crystal & symmetry & method & atomic volume [Å3/atom] \\
\hline
In$_{4}$Nb$_{2}$O$_{7}$ & P$\bar{3}$m1 & r2SCAN & 22 \\